compound & symmetry & method & result \\
\hline
Zr2YAs3 & Immm & DFT (r2SCAN) & compression modulus 110 GPa \\
CaBaK2Sb2 & Pmc21 & DFT (r2SCAN) & r2SCAN band gap before spin-orbit correction 1.63 eV \\
ScBa2HO3 & P4/nmm & DFT (r2SCAN) & 5p orbital population per Ba atom (occupied states) 5.9; VBM-referenced center of mass of the occupied Ba 5p partial DOS -10.79 eV; 3d orbital population per Sc atom (occupied states) 1.3; VBM-referenced center of mass of the occupied Sc 3d partial DOS -1.79 eV; 2p orbital population per O atom (occupied states) 5.2; VBM-referenced center of mass of the occupied O 2p partial DOS -1.33 eV \\
Cu2KCs3As2 & Pm & r²SCAN+rVV10 & formation energy relative to the convex hull 13 meV/atom; cohesive energy (E_coh) 2.64 eV atom⁻¹; volumetric mass density 4.61 g cm⁻³ \\